DFT results

Compound & Space group & Case & Method & Energy difference ΔE with respect to the unstrained lattice [meV atom⁻¹] & Average in-plane stress (tensile positive) [GPa] \\
\hline
tetragonal ordered Mg$_{0.5}$Cd$_{0.25}$Zn$_{0.25}$O & P$\bar{4}$m2, tetragonal & +2% biaxial strain in the (001) plane & SCAN & 3.095 & 1.745 \\